{"formula": "χ-WCo3", "case": "neutral oxygen in an interstitial position, 24-atom cell", "xc": "DFT-PBE", "largest shift of a host atom [Å]": 0.317}
{"formula": "WO3", "sg": "Pm-3m", "case": "neutral H interstitial, 32-atom cell", "xc": "DFT-PBEsol", "largest shift of a host atom [Å]": 0.002}
{"formula": "LaAgO2", "sg": "R-3m", "case": "neutral vacancy on the oxygen sublattice, 28-atom cell", "xc": "DFT-PBE", "largest shift of a host atom [Å]": 0.411}
{"formula": "NbPS", "sg": "Immm", "case": "neutral P interstitial, 30-atom cell", "xc": "DFT-r2SCAN", "largest shift of a host atom [Å]": 1.111}
{"formula": "SiSn", "sg": "Ama2", "case": "neutral hydrogen in an interstitial position, 48-atom cell", "xc": "DFT-r2SCAN", "largest shift of a host atom [Å]": 0.339}
{"formula": "AlP", "sg": "I-4m2", "case": "neutral hydrogen in an interstitial position, under -2% of biaxial strain in the (001) plane, 32-atom cell", "xc": "DFT-PBEsol", "largest shift of a host atom [Å]": 0.845}
{"formula": "ThCu2H2", "sg": "P6/mmm", "case": "neutral vacancy on the copper sublattice, 30-atom cell", "xc": "DFT-r2SCAN", "largest shift of a host atom [Å]": 0.291}
{"formula": "stumpflite (PtSb)", "case": "neutral boron in an interstitial position, 32-atom cell", "xc": "DFT-PBE", "largest shift of a host atom [Å]": 1.146}
{"formula": "GaAs", "case": "neutral gallium self-interstitial, 54-atom cell", "xc": "DFT-PBEsol", "largest shift of a host atom [Å]": 0.159}
{"formula": "α-cristobalite SiO2", "sg": "P43212", "case": "neutral H interstitial, 24-atom cell", "xc": "DFT-PBEsol", "largest shift of a host atom [Å]": 0.034}
{"formula": "ZrSi5N8", "sg": "I-4", "case": "neutral nitrogen self-interstitial, 28-atom cell", "xc": "DFT-PBE", "largest shift of a host atom [Å]": 0.862}
{"formula": "LiH", "sg": "R-3m", "case": "neutral Li interstitial, under -2.4% of biaxial strain in the (111) plane, 54-atom cell", "xc": "DFT-PBEsol", "largest shift of a host atom [Å]": 0.449}
{"formula": "ZnO", "sg": "P42/mnm", "case": "neutral Cu interstitial, 32-atom cell", "xc": "DFT-r2SCAN", "largest shift of a host atom [Å]": 0.474}
{"formula": "Si7Ge6Sn", "sg": "Cm", "case": "neutral hydrogen in an interstitial position, 42-atom cell", "xc": "DFT-PBEsol", "largest shift of a host atom [Å]": 0.372}
{"formula": "K3Cl2Br", "sg": "P-6m2", "case": "neutral Br interstitial, 24-atom cell", "xc": "DFT-PBE", "largest shift of a host atom [Å]": 2.789}
{"formula": "K5SnAs3", "sg": "P21/c", "case": "neutral tin self-interstitial, 36-atom cell", "xc": "DFT-r2SCAN", "largest shift of a host atom [Å]": 1.771}
{"formula": "SiC", "sg": "I-4m2", "case": "neutral O interstitial, under +1% of biaxial strain in the (001) plane, 32-atom cell", "xc": "DFT-PBE", "largest shift of a host atom [Å]": 0.469}
{"formula": "TiNb2MoN4", "sg": "P2/m", "case": "neutral hydrogen in an interstitial position, 32-atom cell", "xc": "DFT-PBEsol", "largest shift of a host atom [Å]": 0.090}
{"formula": "Mo4S5Se3", "sg": "Pm", "case": "neutral hydrogen in an interstitial position, 24-atom cell", "xc": "PBE+D3(BJ)", "largest shift of a host atom [Å]": 0.062}
{"formula": "Si2CN4", "sg": "Aea2", "case": "neutral hydrogen in an interstitial position, 28-atom cell", "xc": "DFT-PBE", "largest shift of a host atom [Å]": 0.263}
{"formula": "Sr2CuO3", "sg": "Immm", "case": "neutral vacancy on the oxygen sublattice (next to 1 Cu), 30-atom cell", "xc": "DFT-PBE", "largest shift of a host atom [Å]": 0.210}
{"formula": "PtPdSi", "sg": "F-43m", "case": "neutral silicon self-interstitial, 24-atom cell", "xc": "DFT-PBE", "largest shift of a host atom [Å]": 0.074}
{"formula": "Co3NiSi8", "sg": "I4/mmm", "case": "neutral silicon self-interstitial, 24-atom cell", "xc": "DFT-PBEsol", "largest shift of a host atom [Å]": 1.973}
{"formula": "W2Mo2S5Se3", "sg": "P3m1", "case": "neutral W interstitial, 48-atom cell", "xc": "r²SCAN+rVV10", "largest shift of a host atom [Å]": 3.177}